DFT-r2SCAN gives an O atom (bonded to 1 In and 3 Zn; 3.98 Å from the defect) at an O vacancy holding two H (charge +2; as one H on metal and a hydroxyl; the missing O was bonded to 2 Ga and 1 Zn; nearest metals Ga at 1.7 Å, Ga at 1.9 Å, In at 4.0 Å, Ga at 4.0 Å and Zn at 4.2 Å) in low-density non-crystalline InGaZnO<sub>4</sub> (mass density 5.24 g/cm³) (remark: such values missed their lab check; a learned potential made the glass) a ¹⁷O NMR quadrupolar coupling parameter C_Q of -1.86 MHz and a η<sub>Q</sub> of 0.40.